Calculated properties

CuPb$_{2}$Cl$_{6}$ (P2$_{1}$/c) by r2SCAN+U+rVV10 → sizes of spin moments (with spin-orbit coupling, Cu) 0.59 μB, net spin moment (with spin-orbit coupling) 1.00 μB per formula unit
FeMnV$_{6}$ (I4/mmm) by DFT (r2SCAN) → volume 12.8 Å³/atom